Calculated properties

1. hydroxylated monoclinic ZrO2(-111), with 2.3 terminal OH, 2.3 bridging OH and 2.3 H2O per nm², etch step HCl(g) → Cl (on 1 Zr) + H (on 1 O) (HCl splitting its H-Cl bond, starting over Zr and O), 1.33 nm² cell: r²SCAN+rVV10 zero-point correction to the adsorption energy before reaction 0.04 eV, zero-point correction to the reaction energy (from the separated reactants to the product) 0.14 eV
2. hydroxylated (111)-oriented slab of bixbyite In$_{2}$O$_{3}$ with 3.4 bridged OH groups per nm², surface O atom (bonded to 3 In, and to Hf of the adsorbate; 0.7 Å below the adsorbate-free surface's top heavy atom; one of 2 alike) beside reacted HfCl4 (split into Cl3Hf (on In and O) and Cl (on In)), θ = 0.56 nm⁻²: r²SCAN+rVV10 (remark: other products may be lower) shortest bond length O-In 2.16 Å, longest bond length O-In 2.38 Å, bond length O-Hf (to the adsorbate) 2.15 Å
3. monolayer SnSiSeTe in the SnS structure (Si, Se above, Sn, Te below), polar displacement along the zigzag axis, polar-form lattice: DFT (PBEsol) (remark: not checked against measurements; the gap closes away from the polar form, so it's sensitive to the k-mesh) energy relative to the polar form 247.45 meV per 4-atom cell
4. V_Si near the SiO$_{2}$/Si$_{0.75}$Ge$_{0.25}$(001) interface (Si$_{0.75}$Ge$_{0.25}$ pseudomorphic to Si), 5.0 angstroms inside the Si$_{0.75}$Ge$_{0.25}$ from interface 1, at a site with 1 Ge and 3 Si bonds: DFT (r2SCAN) (remark: one site in one model; a nearby site is lower; a lower state of another sort isn't counted; not converged with the cell's size; the same calculation in HSE06 missed its lab check) effective correlation energy U (charge +1) 0.40 eV, effective correlation energy U (charge 0) 0.23 eV, effective correlation energy U (charge -1) 0.45 eV
5. interstitial O in amorphous Ga-Zn oxide (Ga:Zn = 1:2): DFT (r2SCAN) (remark: a learned potential made the glass; not checked against measurements; it may sooner change its charge at most sites; a lower hop is often missed) standard deviation over sites of the lowest single-hop barrier (charge 0, the O-O bond passes to another pair of O) 0.31 eV
6. amorphous In-Ga oxide (In:Ga = 3:1), O atom (bonded to 4 In; 3.12 Å from the defect) at an O vacancy holding one H (charge +1; as H on metal; the missing O was bonded to 3 In and 1 Ga; nearest metals In at 2.1 Å, Ga at 2.2 Å, In at 2.2 Å, In at 2.5 Å and In at 3.4 Å): LAK on r²SCAN geometries (remark: such values missed their lab check; a learned potential made the glass) quadrupole coupling C_Q of ¹⁷O 2.28 MHz
7. a-InZnO (In:Zn = 5:1), O atom (neighbours Zn at 1.88 Å (which has 4 O), In at 2.02 Å (5 O), In at 2.08 Å (6 O); 3.49 Å from the defect) at an O vacancy (charge +2; the missing O was bonded to 4 In; nearest metals In at 2.3 Å, In at 2.7 Å, In at 2.7 Å, In at 2.9 Å and In at 3.5 Å): DFT (r2SCAN) (remark: such values missed their lab check; a learned potential made the glass; includes a lasting rearrangement of the glass) quadrupole coupling C_Q of ¹⁷O 6.05 MHz, field-gradient asymmetry η 0.13
8. sinoite (disilicon dinitride oxide), B–B defect pair (B$_{\mathrm{Si}}$–B$_{\mathrm{Si}}$), most stable configuration of each charge state: DFT (r2SCAN) (remark: the pair may not be bound; not checked against measurements) relaxation volume (charge -2, Fermi level at the valence band top) -12.2 Å³, relaxation volume (charge -2, Fermi level at the conduction band bottom) -33.5 Å³, slope of the formation energy with tensile biaxial strain in the (001) plane (charge -2, Fermi level at the valence band top) 166 meV/%, slope of the formation energy with tensile strain under uniaxial stress along [100] (charge -2, Fermi level at the valence band top) 39 meV/%